First-principles data

[harmonic transition-state theory on rev-vdW-DF2] elementary step *Ni(tmeda)Cl2 + *Al(C2H5)2 → *Ni(tmeda)Cl + *Al(C2H5)2Cl on NiAl(110) (Al/Ni-terminated), tmeda: tetramethylethylenediamine (remark: this method missed its lab check on barriers; further bonds break past the saddle): log10 of the forward rate constant in site⁻¹ s⁻¹ at 200 °C and unit coverages = 9.7, log10 of the forward rate constant in site⁻¹ s⁻¹ at 300 °C and unit coverages = 10.1, log10 of the forward rate constant in site⁻¹ s⁻¹ at 400 °C and unit coverages = 10.4, common logarithm of the rate constant of the back reaction in s⁻¹ per site, at 300 °C and unit coverages = 1.2
[harmonic transition-state theory on r²SCAN+rVV10//rev-vdW-DF2] splitting of CH2C(C)CCHCHC(C)CCHO* into co-products CCHCHC(C)CCHO* and CH2CC* on the (0001) face of ruthenium (remark: the same calculation in rev-vdW-DF2 missed its lab check on barriers): log10 of the rate constant of the forward reaction in s⁻¹ at 200 °C = 4.9, log10 of the rate constant of the forward reaction in s⁻¹ at 300 °C = 6.4, log10 of the rate constant of the forward reaction in s⁻¹ at 400 °C = 7.5, common logarithm of the rate constant of the back reaction in s⁻¹ per site, at 300 °C and unit coverages = 2.3
[harmonic transition-state theory on rev-vdW-DF2] reaction Ru(Me-amd)2(CO)2* → Ru(CH3NC(CH3)NCH2)(Me-amd)(CO)2* + H* on Al-terminated RuAl(100), Me-amd: N,N'-dimethylacetamidinate (remark: this method missed its lab check on barriers): log10 of the rate constant of the forward reaction in s⁻¹ at 200 °C = -2.5, log10 of the rate constant of the forward reaction in s⁻¹ at 300 °C = 0.2, log10 of the rate constant of the forward reaction in s⁻¹ at 400 °C = 2.1, common logarithm of the rate constant of the back reaction in s⁻¹ per site, at 300 °C and unit coverages = -15.3, base-10 logarithm of the reactive sticking coefficient at 300 °C = -3.0
[harmonic transition-state theory on rev-vdW-DF2] the reaction HCOOH* → CHOH* + O* on Mo(110) precovered with 2.3 (Cp) per nm², 1.75 nm² cell (remark: this method missed its lab check on clean surfaces' barriers; the barrier may be too high, as the path starts above the reactants' lowest state): log10 of the rate constant of the forward reaction in s⁻¹ at 200 °C = 8.3, log10 of the rate constant of the forward reaction in s⁻¹ at 300 °C = 9.1, log10 of the rate constant of the forward reaction in s⁻¹ at 400 °C = 9.7, common logarithm of the rate constant of the back reaction in s⁻¹ per site, at 300 °C and unit coverages = -2.6